DFT results

When Co3Ru3Nb2 (space group P-4m2) is calculated with GGA-PBE, the density of states within about 0.2 eV of the Fermi level is 1.075 states/eV per atom.